First-principles data

ZrWAl in Imma; r²SCAN; width of the hyperbolic frequency range: 0.00 eV; interband ε2 averaged over 800–2500 nm: 39
Pt3In2Bi in Cmcm; r²SCAN; width of the hyperbolic frequency range: 0.00 eV; interband ε2 averaged over 800–2500 nm: 49
TaAuZn in P4/nmm; r²SCAN; width of the hyperbolic frequency range: 0.00 eV; interband ε2 averaged over 800–2500 nm: 29
Y2PtGa8 in P4/mmm; r²SCAN; width of the hyperbolic frequency range: 0.00 eV; interband ε2 averaged over 800–2500 nm: 42